DFT results

CsCd2Zn2Sb3 (space group P63/mmc) was studied in r²SCAN+rVV10, where its computed band gap equals 0.3 eV.
intermetallic TmAg2Tl (space group #225) was studied in DFT (r2SCAN), where its enthalpy of formation equals -0.2 eV per atom.
KTlPb (space group P63/mmc) was studied in hybrid DFT (HSE06), where its atomic volume equals 41 Å3/atom.
Within DFT (r2SCAN), the strontium hafnium oxide SrHfO3 (space group #148) is found to have an atomic volume of 15 Å3/atom.
Within r²SCAN+U, BaNiSb2O6 (space group R3) is found to have an enthalpy of formation of -1.8 eV per atom.
Within r²SCAN+rVV10, the manganese antimonide Mn7Sb8 (space group #164) is found to have an enthalpy of formation of -0.2 eV per atom.
Within DFT (r2SCAN), NaBaVO4 (space group P3m1) is found to have a calculated density of 4.26 g/cm³, a formation energy with respect to competing phases of 20 meV per atom and a crystal binding energy relative to isolated atoms of 5.55 eV per atom.
LaWO4Br (space group #2) was studied in DFT (r2SCAN), where its calculated density equals 5.51 g/cm³, its formation energy with respect to competing phases equals -12 meV per atom and its crystal binding energy relative to isolated atoms equals 6.28 eV per atom.
Within DFT (r2SCAN), intermetallic Zr3Ta5V16 (space group #156) is found to have an atomic volume of 15 Å3/atom.
the cesium titanium vanadium fluoride CsTiVF6 (space group #216) was studied in DFT (r2SCAN), where its atomic volume equals 16 Å3/atom.
the cesium mercury telluride Cs2Hg3Te4 (space group #132) was studied in r²SCAN+rVV10, where its enthalpy of formation equals -0.6 eV per atom.
Ra2AcAgCu2O7 (space group #47) was studied in DFT (r2SCAN), where its calculated density equals 8.63 g/cm³, its crystal binding energy relative to isolated atoms equals 4.70 eV per atom and its DOS at the Fermi level equals 0.20 per eV per atom.
Within DFT-PBE, intermetallic Cs5AgBi2 (space group #194) (no spin) is found to have an atomic volume of 55 Å3/atom.
the titanium bismuth antimonide Ti6BiSb (space group #53) was studied in DFT-PBE, where its calculated density equals 7.02 g/cm³, its formation energy with respect to competing phases equals 11 meV per atom, its crystal binding energy relative to isolated atoms equals 4.87 eV per atom and its DOS at the Fermi level equals 1.76 per eV per atom.
Within r²SCAN+rVV10, K2NbVS4 (space group Pmma) is found to have an enthalpy of formation of -1.3 eV per atom.
Within DFT (r2SCAN), intermetallic YRe2 (space group #166) is found to have a net spin moment of 0.0 μB/atom.
intermetallic LaCo2Ga (space group #51) was studied in DFT-PBE, where its computed band gap equals 0.0 eV.
the iron oxide FeO (space group #15) (gap: HSE06, wavelength: 589, thickness: 500) was studied in r²SCAN+U with independent particles and HSE06's gap, at 589 nm, where its refractive index at 589 nm (for photon energies below the direct gap) equals 2.26 and its birefringence at 589 nm (if below the direct band gap) equals 0.071.
Within HSEsol, BaMg2P2 (space group I4/mmm) is found to have a net spin moment of 0.0 μB/atom.
NaCuSc2S4 (space group R3m) was studied in hybrid DFT (HSE06), where its computed direct band gap equals 2.52 eV.
Within DFT (r2SCAN), the lithium manganese fluoride LiMnF3 (space group #1) (remark: the magnetic order is undecided) is found to have a net spin moment of 0.0 μB/atom.
Within r²SCAN+rVV10, Ag5Au3Hg4P8 (space group P2/m) is found to have an enthalpy of formation of -0.1 eV per atom.
Within DFT (r2SCAN), the tantalum molybdenum nitride TaMoN2 (space group #187) is found to have an atomic volume of 10 Å3/atom.
Within r²SCAN+rVV10, Rb2LiMgCl5 (space group P4/mmm) is found to have an atomic volume of 26 Å3/atom.